Q: What does r2SCAN on r2SCAN+rVV10 geometries give for a surface Co atom (bonded to 9 Co, and to Cl of the adsorbate; 0.1 Å above the adsorbate-free surface's top heavy atom; one of 9 alike) beside reacted PCl3 (split into P (on Co) and 3 × Cl (on Co)) on bare Co(0001) (coverage 1.19 per nm²) (remark: other products may be lower)?
A: The Bader charge of Co (ground state) is 0.13 e, the Bader charge of Co (with the core hole, counting its charge) is 0.01 e, the local spin moment of Co (ground state) is 1.84 μB, the local spin moment of Co (with the core hole) is 0.52 μB and the range of the initial-state Co 2p3/2 shifts over the like atoms (highest less lowest) is 0.10 eV.

Q: What does r²SCAN give for vacancy-assisted cobalt migration in ZrSi2 (zirconium disilicide) (Cmcm, no. 63) (Zr-site substitution with a V_Zr partner, c < a < b setting)?
A: The Bader charge of Co (in the lowest state) is -1.20 e, the magnetic moment of Co (in the lowest state) is 0 μB, the relaxation volume (in the lowest state) is -8.2 Å³ and the shortest Co-Si distance (in the lowest state) is 2.19 Å.